Computed values

A C atom (in CH3; bonded to 3 H, and to Al and 2 Ni of the surface) of reacted GaMe3 (split into C2H6Ga (on Ni) and CH3 (on Al and Ni)) on clean NiAl(110) surface (coverage = 1.08/nm2) was studied in RPBE ΔSCF on r2SCAN+rVV10 geometries (remark: its lab check passed, but had no case like this; other products may be lower), where its E$_B$(C 1s) (E$_F$ = 0, calibrated to one experimental line) equals 284.11 eV.
Within PBEsol ΔSCF on r2SCAN+rVV10 geometries, the clean TiC(100) surface (remark: its lab check passed, but had no case like this) is found to have a bulk C 1s binding energy (interior line, referenced to the Fermi level, calibrated to one measured line) of 282.08 eV.